DFT results

Crystal; Symmetry; System; Functional; Remark; Result
triclinic InGaAl₃P₅; P1; -; HSE; -; "computed widest band gap in the vicinity of the Fermi level 2.060 eV; computed HOMO-LUMO gap 2.060 eV"
orthorhombic Zr₄Rh₄In₃Ga; Imm2; -; DFT-LDA; doubtful: it includes the strain energy of another functional's geometry; formation energy per atom -0.54 eV/atom
rhombohedral KNCO (112̄0); R3m; 6.2 Å thick film; HSE; -; computed energy gap 5.31 eV
orthorhombic CaAuIn₂ (110); Cmcm; 8.4 Å thick film; HSE; -; electron work function 3.10 eV
YScAl2N4; R3m; Pb substituting for Y, 1 in 4; GGA-PBEsol; doubtful: the moment doesn't fit the electron count, so bands are partly filled on this k-mesh; "net μ_spin per cell 0.517 μ_B; maximum local spin moment 0.075 μ_B"
MgVO3; Cmcm; -; AK13; -; maximum local spin moment 1.096 μ_B
monoclinic Mo₄S₂Se₅Te; Pm; neutral Se_S center (site 2 of 2), 24-atom supercell, elemental reference states; HSE06+D3(BJ); doubtful: it includes the strain energy of another functional's geometry; E_form 0.31 eV
orthorhombic RaAg₂SnSe₄ (010); I222; 11.3 Å thick film; r²SCAN; -; electron affinity χ 3.96 eV
tetragonal CrAl₄ (100); I4/m; 9.7 Å thick film; GGA-PBEsol; -; surface energy 1.79 J/m²
monoclinic MnCoPd₂Ni₆; C2; -; BEEF-vdW; -; computed energy gap 0.00 eV
BaWO4; C2/c; Ir substituting for W, 1 in 4; r²SCAN+rVV10; -; "net μ_spin per cell 1 μ_B; maximum local spin moment 0.384 μ_B"
tetragonal phosphonium bromide; P4/nmm; neutral V_H center, 48-atom supercell, elemental reference states; PET-OMat-S+D3(BJ) (machine-learned potential); -; E_form 1.11 eV
PtIn2; Fm-3m; Pd substituting for In, 1 in 16; BLYP; doubtful: it includes the strain energy of another functional's geometry; substitution energy 0.10 eV
hexagonal Y₃Au₂Ag₃ (101̄0); P6̄2m; 19.1 Å thick film; GGA-PBEsol; -; density of states within about 0.2 eV of the Fermi energy 0.715 states/eV per atom
rhombohedral Rb₂PbSnF₆; R3; Cl_F center (next to 1 Sn), 1 out of 24; SevenNet-l3i5+D3(BJ) (machine-learned potential); -; substitution energy 1.74 eV
monoclinic HfPtSe₃Te; Cm; two-dimensional (2D) nanosheet, number of layers: 1; MACE-MPA-0 (machine-learned potential); doubtful: it includes the strain energy of another functional's geometry; formation energy per atom -0.69 eV/atom